Computed values

rVV10 predicts that Sn2PtSe6 (C2/m) has a formation energy of -0.34 eV per atom.